Computed values

B–O bond cleavage in B(OH)2-OSi(OH)3 (a borosilicate glass cluster model) by HF in aqueous solution, 3 additional explicit water molecules, 1 M etchant, associative mechanism; ωB97M-V/SMD//B3LYP-D4 (remark: this method missed its lab check; in ωB97M-V/SMD it lies below a neighboring minimum, so is no barrier from that side); Gibbs energy of the second transition state relative to the separated reactants (H transfer, 25 °C) 28.9 kJ/mol
missing oxygen atom in amorphous In-Ga-Zn oxide with In, Ga and Zn in the atomic ratio 3:2:1, realization no. 2 of the 174-atom cell; HSE06 (remark: a learned potential made the glass; not checked against measurements; the RPA puts such levels lower in energy; corrected for the glass's own relaxation); transition level below conduction band (+2/0, between each charge's most stable site) 0.03 eV
otherwise H-covered 4H-SiC(0001), reaction SiCl2(g) + CH3* → CH2(SiHCl2)* (insertion in a surface bond) at a surface Si atom, a neighbouring Si bears H, 0.98 nm² cell; r²SCAN+rVV10; Bader charge of the reacting C atom at the transition state -1.09 e; Bader charge of the reacting H atom at the transition state -0.35 e; Bader charge of the reacting Si atom at the transition state 2.16 e
V_O near the a-HfO2/a-In3GaZn2O8 interface, layer: amorphous HfO2, distance from interface 1: 3.3 Å, bonded atoms: 4 Hf, Fermi level: VBM of a-In3GaZn2O8, reference: O2 molecules; HSE06 (remark: one site in one model; a nearby site is lower; a lower state of another sort isn't counted; includes a wider rearrangement of the stack; not converged with the cell's size; a lower structure may be missing; not checked against measurements); formation energy (charge +2) -1.25 eV
amorphous InGaZnO4 of low density (5.53 g/cm³), O atom (bonded to 1 In, 1 Ga and 1 Zn; 3.11 Å from the defect) at an O vacancy holding two H (charge 0; as two H on metals; the missing O was bonded to 1 In and 2 Ga; nearest metals Ga at 1.6 Å, In at 2.2 Å, Ga at 2.5 Å, Zn at 2.9 Å and Ga at 3.6 Å); r²SCAN (remark: not checked against measurements; a learned potential made the glass; with the core hole its sign may differ); initial-state O 1s binding-energy shift (relative to its element's mean in the defect-free film) -0.26 eV; initial-state O 1s binding-energy shift (relative to the same atom without the defect) -0.21 eV
α-cristobalite SiO2(101) with 4.9 single silanols per nm², reaction O-[C3H9Si]* + MoO2Cl2 → O-MoOCl2(O[C3H9Si])* at a full inhibitor layer of (dimethylamino)trimethylsilane (bound by SiMe3(NMe2) + H* → SiC3H9* + C2H7N; 2.5 per nm²), less one molecule per cell,, 1.63 nm² cell, gas at 10 Pa; transition-state theory on optB88-vdW//r²SCAN+rVV10 (remark: not checked against measurements; the product can fall back, so it assumes a further step that takes 1 s; with estimated vibrations); log10 of the net rate per site in s⁻¹, ignoring competing reactions (250 °C) -14.6; log10 of the net rate per site in s⁻¹, ignoring competing reactions (400 °C) -11.6; log10 of the net rate per site in s⁻¹, ignoring competing reactions (550 °C) -10.5
the reaction Hf(N(CH3)2)(NH2)* → Hf(HN(CH3)2)(NH)* on Hf/N-terminated HfN(100); harmonic transition-state theory on rev-vdW-DF2 (remark: this method missed its lab check on barriers; the program warned about an electronic state); log10 of the forward rate constant in s⁻¹ (200 °C) -7.1; log10 of the forward rate constant in s⁻¹ (300 °C) -3.4; log10 of the forward rate constant in s⁻¹ (400 °C) -0.8; log10 of the backward rate constant in s⁻¹ (300 °C) 5.7
Er-doped rutile TiO2 with 1 Er replacing Ti and 1 interstitial H per 8 formula units, most stable ordering identified (P1), optimized at zero stress, undistorted rutile axes labeled so that a ≤ b; PBEsol (remark: not checked against measurements); lattice constant a 4.630 Å; lattice constant b 4.755 Å; lattice constant c 3.010 Å; volume per formula unit 33.09 Å³; largest deviation of a cell angle from 90° 3.0 degrees
amorphous In-Ga-Zn oxide (In:Ga:Zn = 2:1:1), In atom (bonded to 6 O; 3.62 Å from the defect) at an O vacancy holding one H (charge -1; as H on metal; the missing O was bonded to 2 In and 2 Zn; nearest metals Zn at 1.5 Å, In at 2.1 Å, In at 2.2 Å, Zn at 2.4 Å and In at 3.4 Å); r²SCAN (remark: such values missed their lab check, which had only other elements; a learned potential made the glass; it may ionize in a larger cell; metals trap two of the electrons, and in HSE06 such forms are almost never as stable as charge +1); quadrupole coupling C_Q of ¹¹⁵In 209 MHz; field-gradient asymmetry η 0.86
a single W adatom on Ru(10-10); transition-state theory on r²SCAN+rVV10 with PBEsol's prefactor (remark: this method missed its lab check on barriers; the slab's magnetism may be an artefact); rate per path of hopping in the second easiest direction (25 °C) 1.8e-13 s⁻¹; rate per path of hopping in the second easiest direction (100 °C) 1.8e-08 s⁻¹; rate per path of hopping in the second easiest direction (250 °C) 0.0089 s⁻¹; rate per path of hopping in the second easiest direction (400 °C) 13 s⁻¹
RhAl (CsCl prototype), Σ3 (112)[1-10] symmetric tilt grain boundary, W on Rh site, one solute per 0.87 nm² of boundary area; RPBE (remark: not checked against measurements); segregation energy from a substitutional site in bulk RhAl (negative if bound) (most stable site) -0.47 eV
amorphous In-Ga-Zn oxide (In:Ga:Zn = 4:2:3), O atom (bonded to 2 In and 2 Ga; 2.77 Å from the defect) at an O vacancy holding one H (charge +1; as H on metal; the missing O was bonded to 3 In and 1 Zn; nearest metals In at 2.1 Å, In at 2.3 Å, Zn at 2.3 Å, In at 2.4 Å and Zn at 3.2 Å); r²SCAN (remark: not checked against measurements; a learned potential made the glass; without the cell's charged background, about 0.2 eV higher per unit of positive charge; with the core hole its sign may differ); initial-state O 1s binding-energy shift (relative to its element's mean in the defect-free film) 0.40 eV; initial-state O 1s binding-energy shift (relative to the same atom without the defect) 0.21 eV
HI adsorbed on Si-terminated ZrSi2(021) (axes c < a < b); detailed balance with unit sticking on rev-vdW-DF2 (remark: this method missed its lab check on binding energies); log10 of the desorption rate constant in s⁻¹ (200 °C) 10.2; log10 of the desorption rate constant in s⁻¹ (300 °C) 11.0; log10 of the desorption rate constant in s⁻¹ (400 °C) 11.5
CF2 on an a-HfO2 slab with a surface density of 6.7 F per nm², coverage 0.84 per nm², reacted: split into CF (on Hf and O) and F (on Hf), 1 C-F bond opened; r²SCAN+rVV10 (remark: not checked against measurements; one small patch, and a learned potential made the glass; the surface is metastable, as it has a lower form; other products may be lower); reactive adsorption energy from the gas (negative if exothermic) -1.95 eV
clean Cu(111), reaction RuO4 → RuO3* + O* at a full inhibitor layer of acetic acid (bound by AcOH → C2H3O2* + ½ H2; 6.7 per nm²), less one molecule per cell,, A = 1.48 nm² per cell; optB88-vdW//r²SCAN+rVV10 (remark: not checked against measurements; the inhibitors move aside, over an unknown barrier); transition-state energy (relative to the separated reactants) -0.53 eV; activation barrier (from the adsorbed state) 1.22 eV; shift of the transition-state energy by the inhibitor (inhibited less uninhibited surface, each at its best site) 1.36 eV; reaction energy (from the separated reactants to the adsorbed products) -0.58 eV
the gas-phase dissociation SrCl2⁺ → SrCl + Cl⁺; ωB97M-V//ωB97X-D3(BJ) (remark: not checked against measurements); dissociation energy at 0 K 8.66 eV